DFT results

r²SCAN run on Bi2In2S5O (P1), (010) biaxial strain, ε = -0.75% finished: static dielectric constant = 39.8
GGA-PBEsol run on Ba2Bi2O2S3 (C2/m), (100) biaxial strain, ε = -2.25% finished: static dielectric constant = 32.5
r²SCAN run on MgZnHgO3 (P2/m), ε_[001] = +2%, uniaxial finished: static dielectric constant = 13.9
GGA-PBEsol run on Li2TiF6 (P-31m) finished: static dielectric constant = 11.4
r²SCAN+D3(BJ)-ATM run on n = 2 Ruddlesden–Popper Sr3Ti2O7, (001) biaxial strain, ε = -1.6% finished: static dielectric constant = 54.2 [measured: unstrained Sr3Ti2O7 (I4/mmm): static permittivity = 57.9 (ceramic, at 2.5 GHz)]
GGA-PBEsol run on ordered In0.25Ga0.25Al0.5P0.75Sb0.25 (Cm) (remark: doubtful) finished: static dielectric constant = 13.2
GGA-PBEsol run on OsP4 (C2221) (remark: doubtful) finished: static dielectric constant = 23.4
r²SCAN run on Zn6GeO8 (Fm-3m) finished: static dielectric constant = 16.8